Simulation summary

scalar-relativistic LDA predicts that the isolated neutral Cl–Fe diatomic system (lowest state found, E(AB) − E(A) − E(B)) (remark: not checked against measurements) has a V(r = 1.8 Å) of -4.058 eV.

rev-vdW-DF2 + harmonic transition-state theory predicts that hydrogen in-diffusion at the stepped Ir(211) surface (from the most stable absorbed state of H at depth ≤ 2.15 Å to that at depth 2.15–4.3 Å, at 1.4 atoms/nm², tunneling ignored) has a base-10 logarithm of the rate constant in s⁻¹ at 200 °C of 6.6, a base-10 logarithm of the rate constant in s⁻¹ at 300 °C of 7.7 and a base-10 logarithm of the rate constant in s⁻¹ at 400 °C of 8.5.

r²SCAN predicts that antipolar orthorhombic (Pbca) HfO2 with Al on 12.5% of the cation sites and compensating vacancies on 3.12% of the O sites, with the dopants filling adjacent cation planes in turn, normal to the polar phase's c axis (Hf28Al4O62 periodic cell, no epitaxial constraint, relaxed lattice) (remark: not checked against measurements) has an energy referenced to the polar Pca21 structure of 20.2 meV per formula unit.

harmonic transition-state theory on rev-vdW-DF2 predicts that the reaction BC* → B* + C* on Ru/Si-terminated CsCl-type RuSi(110) (remark: this method missed its lab check on barriers; the surface itself rearranges) has a log10 of the forward rate constant in s⁻¹ at 200 °C of -0.2, a log10 of the forward rate constant in s⁻¹ at 300 °C of 2.1 and a log10 of the forward rate constant in s⁻¹ at 400 °C of 3.8.

LAK on r²SCAN geometries gives 4H-SiC:Sb (P63mc, 1.56% of Si sites, [Sb] = 7.6×10²⁰ cm⁻³) (neutral dopants periodically arranged on hexagonal sites (4 C neighbors, symmetry 3m), undoped lattice constants from r2SCAN, SOC omitted) (remark: not checked against measurements) a theoretical undoped host band gap of 3.008 eV.

r²SCAN+rVV10//rev-vdW-DF2 predicts that F-precovered Mo(110) (7.1 F per nm²) with adsorbed Al(CH3)3 (surface cell area 1.12 nm²) (remark: the same calculation in rev-vdW-DF2 missed its lab check on clean surfaces; the layer rearranges into a higher form than its reference, and a lower one may exist; an adsorbed state may be short-lived) has a change in E_ads with respect to the pristine surface (positive = less strongly bound) of 0.14 eV.

transition-state theory on r²SCAN+rVV10 gives a ruthenium adatom on tungsten (100) (remark: this method missed its lab check on barriers; the slab's magnetism may be an artefact) an adatom hop rate per path along the easy diffusion direction at 25 °C of 3.2e-13 s⁻¹, an adatom hop rate per path along the easy diffusion direction at 100 °C of 3.2e-08 s⁻¹, an adatom hop rate per path along the easy diffusion direction at 250 °C of 0.016 s⁻¹ and an adatom hop rate per path along the easy diffusion direction at 400 °C of 23 s⁻¹.

r²SCAN+rVV10 gives the reaction SiH3CH3(g) → SiH2CH3* + H* (dissociative adsorption) at the two atoms of one dimer (bare Ge and bare Ge) on Si(001)-(2×1):H surface, apart from the reacting sites (2.36 nm² surface cell) a transition-state interatomic distance of the Si–Ge bond made in the reaction of 2.80 Å, a transition-state interatomic distance of the H–Ge bond made in the reaction of 1.65 Å, a transition-state interatomic distance of the Si–H bond broken in the reaction of 1.80 Å and a lower bound on the TS imaginary frequency of 210 cm⁻¹.

r²SCAN predicts that an O atom (neighbours Ga at 1.85 Å (which has 4 O), Zn at 1.99 Å (4 O), Zn at 2.06 Å (4 O), Zn at 2.40 Å (4 O); 2.82 Å from the defect) at an O vacancy (charge 0; the missing O was bonded to 2 Ga and 1 Zn; nearest metals Ga at 1.4 Å, Ga at 1.6 Å, Zn at 1.7 Å, Ga at 3.1 Å and Ga at 3.5 Å) in a-In–Ga–Zn–O with cation ratio In:Ga:Zn = 1:1:4 (remark: not checked against measurements; a learned potential made the glass; with the core hole its sign may differ) has an initial-state O 1s core-level binding energy shift relative to the O average in the defect-free film of 0.10 eV and a change in the atom's initial-state O 1s binding energy on introducing the defect of 0.36 eV.

HSE06 on r²SCAN geometries predicts that a Zn atom (neighbours O at 1.93, 1.97, 2.01 and 2.10 Å; nearest metal Zn at 3.05 Å; 4.52 Å from the defect) at an O vacancy holding one H (charge 0; as H on metal; the missing O was bonded to 2 Ga and 1 Zn; nearest metals Ga at 1.9 Å, Zn at 2.5 Å, Ga at 2.9 Å, Ga at 3.0 Å and In at 3.6 Å) in amorphous InGaZnO4 (remark: not checked against measurements; a learned potential made the glass; the isotropic part lacks core polarization; this form is never the stable one in HSE06) has an isotropic HFCC of ⁶⁷Zn of 11.4 MHz, a smallest-magnitude ⁶⁷Zn A-tensor principal component of 10.5 MHz, a ⁶⁷Zn hyperfine coupling Ayy (intermediate-magnitude principal value) of 11.0 MHz and a principal ⁶⁷Zn HFCC (largest in magnitude) of 12.6 MHz.

r²SCAN gives an added W atom in a-Ta50C25N25 (largest-void insertion with ionic relaxation, mean of the per-site values) (remark: not checked against measurements; a learned potential made the glass; the glass settled further at some sites) a dissolution energy relative to bulk W of 0.85 eV.

HSE06-D3(BJ)//r²SCAN+rVV10 gives the reaction [CH2O3S]H* + RuO4 → [CH2O3S]ORuO2(OH)* at a full inhibitor layer of methanesulfonic acid (bound by MeSO3H + OH* → CH3SO3* + H2O; 3.4 per nm²) on amorphous SiO2 film surface with an areal OH density of 4.1/nm² (1.45 nm² supercell) (remark: not checked against measurements; an unconfirmed saddle; one patch of a glass that a learned potential made; the slab has a lower form) a transition-state energy relative to the separated reactants of 0.89 eV and an activation barrier relative to the adsorbed state of 1.46 eV.

ωB97X-D3(BJ) gives gaseous Ru(PhEt)(chd)⁺ (doublet, cation of: (1,3-cyclohexadiene)(ethylbenzene)ruthenium) a zero-point vibrational energy (ZPVE) of 7.821 eV.

rev-vdW-DF2 with HSE06 band edges gives Zn in an interstitial position in B-tantalum pentoxide (C2/c, monoclinic) (chemical potentials referenced to the elemental phases) (remark: a lower state may be missing; not checked against measurements) a formation energy for EF in the middle of the band gap of -1.33 eV and a thermodynamically stable charge state at EF = E_VBM + Eg/2 of 2 e.

PBEsol predicts that randomly distributed substitutional C on N sites in hafnium nitride (Fm-3m, cubic) (24% of N sites, equivalent to 12.0 per 100 total lattice sites) has a d_min(C–C) of 3.18 Å, a minimum C–N nearest-neighbor distance of 3.15 Å, a minimum C–Hf nearest-neighbor distance of 2.22 Å, a d_min(N–N) of 3.13 Å, a minimum N–Hf nearest-neighbor distance of 2.23 Å and a d_min(Hf–Hf) of 3.15 Å.

r²SCAN+rVV10//rev-vdW-DF2 gives the reaction Al(CH3CH(CH2)CH3)(Cp)* → Al(Cp)* + CH3CH(CH2)CH3* on Al/Co-terminated CoAl(110) (remark: this method puts whole depositions too far uphill; the program warned about an electronic state; the slab's lower magnetic state isn't used) an energy of reaction with all species adsorbed separately of 0.36 eV.